Simulation summary

Q: What does DFT (PBE) give for TiW2 [Cmmm] (biaxially strained by -0.75% in the (001) plane)?
A: The a-axis length is 3.149 Å, the b-axis lattice constant is 13.37 Å, the unit-cell parameter c is 4.559 Å, the density is 14.38 g/cm³, the mean NN distance is 2.692 Å and the d_min(Ti–first shell) is 2.681 Å.

Q: What does DFT (PBEsol) give for GaHgInSe4 [Aem2]?
A: The ΔEf is -0.4 eV/atom.

Task: estimate the rev-vdW-DF2 result for O3Pb2Sn [P21/m].
Answer: volume per atom 20 Å³ per atom

Task: estimate the DFT (PBEsol) result for GaInSe2 [P4/mmm] (biaxially strained by +1.5% in the (001) plane).
Answer: average DOS within approximately ±0.2 eV of the Fermi level 0.404 states/eV per atom and mean in-plane stress (negative in compression) 1.120 GPa

Task: estimate the PET-MAD-S 1.6 (machine-learned potential) result for LuO8ScTa2 [Cm] ([100] axis strained uniaxially by -1%).
Answer: energy relative to the unstrained structure 0.852 meV atom⁻¹ and applied uniaxial stress (σ > 0 for tension) -1.923 GPa

Q: What does DFT (PBE) give for GaLaO3 [Imma] ([001] axis strained uniaxially by +0.75%)?
A: The energy relative to the unstrained structure is 0.470 meV atom⁻¹ and the applied uniaxial stress (σ > 0 for tension) is 1.798 GPa.

Q: What does HSEsol give for MnTe [Cmcm]?
A: The total magnetic moment per atom is 0.0 μ_B/atom.

Q: What does DFT (PBE) give for Sr2TiSnO6 [P4/m]?
A: The harmonic mean of the directional hole effective masses is 1.134 m0.

Task: estimate the DFT (PBE) result for HfO8SiTi2 [Pmmm].
Answer: electron effective mass 0.88 m0

Task: estimate the DFT (PBEsol) result for In2MgO6Zn2 [R3m] (biaxially strained by +1.6% in the (0001) plane).
Answer: volume per atom 13 Å³ per atom

Task: estimate the HSE06@PBE result for CdMgO4Zn2 [Pm].
Answer: theoretical minimum direct band gap 2.324 eV

Q: What does DFT (r2SCAN) give for HfZr [P-6m2] (biaxially strained by +1% in the (0001) plane)?
A: The average DOS within approximately ±0.2 eV of the Fermi level is 0.751 states/eV per atom and the Fermi velocity averaged over the Fermi surface is 3.744 10⁵ m/s.

Q: What does DFT (PBEsol) give for CoFe2Mn2Ni3 [P4mm] (biaxially strained by +3% in the (001) plane)?
A: The average DOS within approximately ±0.2 eV of the Fermi level is 1.219 states/eV per atom, the spin polarization ratio near the Fermi energy is 25.19 %, the max. atomic spin moment ms is 2.566 Bohr magnetons, the energy relative to the unstrained structure is 14.91 meV atom⁻¹ and the mean in-plane stress (negative in compression) is 7.474 GPa.

Q: What does DFT (PBEsol) give for sidorenkite (CMnNa3O7P)?
A: The total magnetic moment per atom is 0.4 μ_B/atom.

Q: What does DFT (PBEsol) give for CuAgInGaO4 [P3m1] (remark: doubtful: it includes the strain energy of another functional's geometry)?
A: The ΔEf is -1.2 eV/atom.

Task: estimate the DFT (PBEsol) result for a free-standing 2D crystal of HfO3TeZr.
Answer: theoretical minimum direct band gap 1.456 eV